First-principles data

tetragonal SrCa<sub>2</sub>LaIr (P4/mmm, no. 123) by r2SCAN => ratio of the second-largest to the largest principal plasma energy 0.91, solar absorptance α<sub>s</sub> (flat surface) 45 %, visible light transmittance of a film 10 nm thick 34 %, plasmonic quality factor −ε<sub>1</sub>/ε<sub>2</sub> at 633 nm 0.00, optical reflectance for 633 nm light 52 %, difference in reflectivity between polarization directions at a wavelength of 633 nm 2 points
tetragonal Ba<sub>2</sub>MoO<sub>4</sub> (I4/mmm, no. 139) by r2SCAN => ratio of the second-largest to the largest principal plasma energy 0.17, solar absorptance α<sub>s</sub> (flat surface) 71 %, visible light transmittance of a film 10 nm thick 86 %, plasmonic quality factor −ε<sub>1</sub>/ε<sub>2</sub> at 633 nm 0.00, optical reflectance for 633 nm light 24 %, average interband ε<sub>2</sub> from 800 to 2500 nm 1.5